Simulation summary

| compound | space group | case | method | remark | result |
|---|---|---|---|---|---|
| Mo3RuPd2Si3 | P3m1 | - | DFT-PBE | - | density of states within about 0.2 eV of the Fermi level 0.527 states/eV per atom |
| trigonal TiReS₃Se | P3m1, #156 | pressure: 6 GPa | PBE+D3(BJ) | - | density of states within about 0.2 eV of the Fermi level 0.741 states/eV per atom |
| rhombohedral TaV₂MoSe₆ | R3, #146 | - | DFT-PBEsol | doubtful | density of states within about 0.2 eV of the Fermi level 0.498 states/eV per atom; largest spin moment on one atom 1.888 μB |
| InAgSe | P4/mmm | on the lattice of InNaSe | DFT-PBE | doubtful | density of states within about 0.2 eV of the Fermi level 0.354 states/eV per atom; mean Fermi velocity 6.163 10⁵ m/s |
| orthorhombic AlTaS₄ | Cmmm, #65 | - | DFT-PBEsol | - | density of states within about 0.2 eV of the Fermi level 0.160 states/eV per atom |
| monoclinic CdCuO₂ | P2₁/m, #11 | - | rSCAN | - | density of states within about 0.2 eV of the Fermi level 0.181 states/eV per atom |
| hexagonal Ru₉Rh | P6̄m2, #187 | biaxially strained by -2% in the (0001) plane | DFT-r2SCAN | - | density of states within about 0.2 eV of the Fermi level 0.787 states/eV per atom; energy relative to the unstrained cell 25.13 meV/atom; mean in-plane stress, positive in tension -15.66 GPa |
| Co4GeSi | P-6m2 | - | DFT-PBEsol | - | density of states within about 0.2 eV of the Fermi level 1.028 states/eV per atom |